At the DFT (LDA) level, PtRh4Au4 [I4/mmm] (remark: doubtful) shows a density of states within about 0.4 eV of the Fermi level of 1.465 states/eV per atom.
At the DD-RSH-CAM level, spinel CdIn2O4 [Fd-3m] ((111) in-plane biaxial strain of +2.4%, no out-of-plane cell relaxation) shows a theoretical band gap of 3.3 eV.
At the DFT-HSE06 level, AgCr2BiBr8 [I422] (remark: not the ground state) shows a volume of 28 Å³ per atom.
At the DFT-PBEsol level, Mo2Rh3Ni [P-6m2] (remark: without LO-TO splitting) shows a top optical phonon of 261 cm⁻¹.
At the DFT-r2SCAN level, GaAl2P2As [P3m1] ((0001)-plane biaxial strain: +0.75%) shows an energy relative to the unstrained cell of 1.355 meV/atom and a mean in-plane stress, positive in tension of 1.404 GPa.
At the PET-OMat-S+D3(BJ) (machine-learned potential) level, ZrS3 [P21/m] (+1% uniaxial strain along [100]) shows a volume of 20 Å³ per atom.
At the DFT-HSE06 level, B19 TiNi shows a lowest optical phonon at the zone centre (negative if imaginary) of 98.50 cm⁻¹.
According to DFT-PBEsol, AuAgF6 [P312] has a theoretical band gap of 0.6 eV.